Computed values

BiPb (Pm-3m) was studied in DFT (PBEsol) (remark: doubtful), where its energy per atom referenced to the Cmmm structure equals 6.08 meV per atom.